Computed values

Task: estimate the r2SCAN+rVV10 with HSE06 band edges result for a Cu(111)/Y2O3(110) stack.
Answer: Schottky barrier Φ_n 2.52 eV

Q: What does r2SCAN+rVV10 give for Fm-3m Ag(110) on Pnma LaInO3(100) (remark: this method failed a lab check: work of separation)?
A: The ideal work of separation (W_sep) is 1.11 J/m2.

Task: estimate the r2SCAN+rVV10 result for I4/mmm K2HgO2(110) on P63mc CdS(10-10).
Answer: ideal work of separation (W_sep) 0.577 J/m2, minimum interfacial distance 2.26 Å and dipole-induced potential shift at the interface -1.96 eV

Task: estimate the r2SCAN+rVV10 with HSE06 band edges result for R-3m TlBiS2(10-11) on I4/mmm Rb2HgO2(101).
Answer: VBO (TlBiS2 − Rb2HgO2) 1.85 eV and CBO (TlBiS2 − Rb2HgO2) -1.15 eV

Q: What does r2SCAN+rVV10 give for Pmmn CuTe(001) on P-4m2 Ga2AsP(100) [zincblende (110)]?
A: The minimum interfacial distance is 3.40 Å and the dipole-induced potential shift at the interface is -0.459 eV.

Task: estimate the r2SCAN+rVV10 result for MgTe2(100)/PbSe(100).
Answer: ideal work of separation (W_sep) 0.337 J/m2, minimum interfacial distance 3.24 Å and dipole-induced potential shift at the interface 0.134 eV

Q: What does r2SCAN give for the TiCuGeAs(110) surface [No. 129]?
A: The surface energy is 1.18 J/m2.

Task: estimate the r2SCAN+rVV10 with HSE06 band edges result for P-3m1 SrMg2As2(0001) on Fd-3m Si(110), fit 2.
Answer: VBO (SrMg2As2 − Si) -0.538 eV and CBO (SrMg2As2 − Si) 0.204 eV

Task: estimate the r2SCAN+rVV10 with HSE06 band edges result for a bilayer with SnO on top of In2Se3-tet (remark: this method failed a lab check: barrier for holes).
Answer: VBO (In2Se3-tet − SnO) 0.642 eV

Q: What does r2SCAN+rVV10 give for Bi2Te3(0001)/Bi2Te2Se(0001)?
A: The ideal work of separation (W_sep) is 0.306 J/m2, the minimum interfacial distance is 3.90 Å and the dipole-induced potential shift at the interface is 0.00889 eV.

Task: estimate the r2SCAN+rVV10 with HSE06 band edges result for CoAl(111) on a MgAl2Se4(0001) substrate (remark: this method failed a lab check: a barrier's change between two metals on one substrate).
Answer: Schottky barrier Φ_n 0.332 eV and Schottky barrier Φ_p 1.63 eV

Task: estimate the r2SCAN+rVV10 result for P4/mbm Hf3Si2(110) on Fm-3m Cu(100), fit 4.
Answer: ideal work of separation (W_sep) 3.87 J/m2, minimum interfacial distance 2.24 Å and work function difference (Hf3Si2 minus Cu) -0.231 eV

Task: estimate the r2SCAN+rVV10 result for a Pd(111)/Nb2O5(100) stack.
Answer: equilibrium interfacial distance d_0 2.05 Å

Q: What does r2SCAN+rVV10 give for Nb2B3(010)/BaF2(110) (remark: this method failed a lab check: work of separation)?
A: The ideal work of separation (W_sep) is 0.762 J/m2.

Q: What does r2SCAN+rVV10 give for Im-3m Na(110) on R-3m CuAlO2(01-12)?
A: The minimum interfacial distance is 2.29 Å and the dipole-induced potential shift at the interface is -0.104 eV.

Q: What does r2SCAN give for the Y4AlN3(10-12) surface [No. 194]?
A: The surface energy is 1.44 J/m2.